Calculated properties

Calculations on Al(N(CH3)2)3 adsorbed on Al-terminated RuAl(100) precovered with 6.2 CO per nm² (cell cross-section 1.61 nm^2) with r2SCAN+rVV10//rev-vdW-DF2 (remark: the same calculation in rev-vdW-DF2 missed its lab check on clean surfaces; an adsorbed state may be short-lived; it binds differently on the clean surface) yield a ΔΔE_ads vs. clean surface (positive = weaker binding) of 2.42 eV.

Calculations on CH3CH2O adsorbed on Ru(0001) precovered with 1.9 (MeCp) per nm² (1.59 nm² cell) with RPBE//rev-vdW-DF2 (remark: the same calculation in rev-vdW-DF2 missed its lab check on clean surfaces; the clean surface's cell may differ in width) yield a ΔΔE_ads vs. clean surface (positive = weaker binding) of 0.24 eV.

Calculations on N2 adsorbed on a (111) rhodium surface already carrying 1.9 acetylacetonate groups per square nanometer (1.57 nm² cell, acac: acetylacetonate) with r2SCAN+rVV10//rev-vdW-DF2 (remark: the same calculation in rev-vdW-DF2 missed its lab check on clean surfaces; the slab's lower magnetic state isn't used; the clean surface's cell may differ in width) yield a ΔΔE_ads vs. clean surface (positive = weaker binding) of -0.05 eV.

With r2SCAN+rVV10//rev-vdW-DF2, we obtain for SiH3SiHSiH3 adsorbed on Si-terminated TaSi2(10-12) precovered with 9.2 Cl per nm² (cell cross-section 1.53 nm^2) (remark: the same calculation in rev-vdW-DF2 missed its lab check on clean surfaces; the surface itself rearranges; the layer rearranges into a higher form than its reference, and a lower one may exist; an adsorbate has partly split; an adsorbed state may be short-lived; the layer has a lower arrangement that the search missed; may include a further rebuilding of the surface; the layer is metastable) a ΔΔE_ads vs. clean surface (positive = weaker binding) of 2.13 eV.

Calculations on SiH2Cl/(CH3)3CN-covered tetragonal MoSi2(112) (Si-terminated, 2.4 (CH3)3CN/nm²) (cell cross-section 1.65 nm^2) with r2SCAN+rVV10//rev-vdW-DF2 (remark: the same calculation in rev-vdW-DF2 missed its lab check on clean surfaces; an adsorbed state may be short-lived; the clean surface's cell may differ in width) yield a ΔΔE_ads vs. clean surface (positive = weaker binding) of 0.31 eV.

With RPBE//rev-vdW-DF2, we obtain for Si2Cl6 adsorbate on CoSi2(111) (Si termination) precovered with diisopropyl-diazabutadiene at 0.7 nm⁻² (1.49 nm² cell, iPr-dad: 1,4-diisopropyl-1,4-diazabutadiene) (remark: the same calculation in rev-vdW-DF2 missed its lab check on clean surfaces; the clean surface's cell may differ in width) a ΔΔE_ads vs. clean surface (positive = weaker binding) of -0.08 eV.

With RPBE//rev-vdW-DF2, we obtain for SiH2I2 on Cp-covered CoSi(100) (mixed Co/Si termination, initially 1.9 Cp ligands per nm²) (cell cross-section 1.56 nm^2) (remark: the same calculation in rev-vdW-DF2 missed its lab check on clean surfaces; it may split as it lands; an adsorbate has partly split; an adsorbed state may be short-lived; the clean surface's cell may differ in width) a ΔΔE_ads vs. clean surface (positive = weaker binding) of 0.16 eV.

Calculations on SiH3N(CH3)2 on Si-terminated NbSi2(10-12) with 3.9 preadsorbed N(CH3)2 per nm² (cell cross-section 1.53 nm^2) with RPBE//rev-vdW-DF2 (remark: the same calculation in rev-vdW-DF2 missed its lab check on clean surfaces; an adsorbed state may be short-lived; it may split as it lands; it binds differently on the clean surface) yield a ΔΔE_ads vs. clean surface (positive = weaker binding) of 0.88 eV.